First-principles data

The band of the O-H stretch of weakly hydrogen-bonded OH bonded to Si (the lower in wavenumber of 2 such; 2 modes per cell) at the reacting site before the step O-H* + HfCp(NMe2)3 → O-Hf(C5H5)(NMe2)2* + HNMe2 on low-cristobalite SiO2(101) (single-silanol coverage: 4.9 nm⁻²) (cell area 1.6 nm²) was studied in PBEsol (remark: such values missed their lab check in r2SCAN+rVV10), where its harmonic wavenumber (intensity-weighted mean) equals 3492 cm-1.